According to full matrix elements in PBEsol, on HSE06's bands, ordered W0.5Mo0.5Se2 (Pm) (carriers: electrons) has an electron mobility μe (full matrix elements) of 820 cm²/(V s).